Calculations on CuNiP (space group F-43m) with r2SCAN yield an average volume per atom of 12.5 Å^3/atom.